Computed values

[G0W0 with the Bethe-Salpeter equation (from r2SCAN)] orthorhombic K4CdZnS4 in No. 23: computed Eg^opt (G0W0+BSE) = 3.91 eV, lowest G₀W₀-BSE excitation energy at Q = 0 = 3.91 eV, computed exciton binding energy Eb accounted for in the optical band gap = 0.36 eV
[r²SCAN] CaNiSi in Pnma: enthalpy of formation = -0.5 eV per atom
[r²SCAN] rhombohedral AlCrO3 in No. 148: shear modulus μ = 140 GPa, modulus of elasticity = 353 GPa
[PBEsol] KAgCdTe2 in I-4m2: mass per unit volume = 5.71 g/cm³